First-principles data

hexagonal WS2 (tungsten disulfide) (space group #194) (ε_biax = -0.5% in the (0001) plane) was studied in PBE+D3(BJ), where its lattice parameter along the a axis equals 3.138 Å, its lattice constant c equals 12.15 Å, its density equals 7.948 g/cm³, its mean nearest-neighbour distance equals 2.404 Å, its minimum first-shell coordination distance d_min of W equals 2.404 Å and its distance from tungsten to the furthest atom in its first coordination sphere equals 2.404 Å. In the lab, unstrained WS2 (2H, P63/mmc) shows a = 3.154 Å. In the lab, unstrained WS2 (hexagonal, P63/mmc) shows a density of 7.5 g/cm³ (298 K).